DFT results

PET-OMAD-S (machine-learned potential) gives a sheet of Sn3GeO4 (remark: doubtful: the cell and its end members may not have kept one structure) an alloy formation energy referenced to the corresponding SnO and GeO sheets of -1.340 meV/atom.
PET-OMAD-S (machine-learned potential) gives a 2D sheet of ordered Sn<sub>0.25</sub>Ge<sub>0.75</sub>O (remark: doubtful: it relaxed to a cell whose proportions differ from the given one's by over 8%) an alloy formation energy referenced to the corresponding SnO and GeO sheets of -0.759 meV/atom.